When CrW$_{3}$C$_{2}$N$_{2}$ (P-6m2) is calculated with MACE-MPA-0 (machine-learned potential), the volume is 9.9 A^3/atom.
When Nb$_{3}$V (Cmcm) is calculated with DFT-PBEsol, the calculated bandgap energy is 0.00 eV.
When BSe (boron monoselenide) (P6$_{3}$/mmc) is calculated with rev-vdW-DF2, the volume is 13.5 A^3/atom.
When RuAg$_{2}$Cu$_{3}$ (P3m1) (-1.2% biaxial strain in the (0001) plane) is calculated with DFT-PBEsol, the D(E) averaged from about 0.2 eV below to about 0.2 eV above E$_{F}$ is 0.635 states/eV per atom, the spin polarization around the Fermi energy is 0.82 % and the half-trace of the in-plane stress tensor (compression negative) is -4.524 GPa.
When C10H5FN2 (P-1) (at 1.5 GPa) is calculated with DFT (LDA), the calculated bandgap energy is 1.89 eV.
When KBaSb (F-43m) is calculated with SOGGA, the electron effective mass m* is 0.22 m₀.
When MgNiGaO4 (Imma) (+0.5% biaxial strain in the (100) plane) is calculated with DFT-r2SCAN, the net magnetic moment μ is 0.14 μB/atom.
We ran RPA@r2SCAN on NbSiSe (P4/nmm) and found that its enthalpy of formation is -0.69 eV atom⁻¹.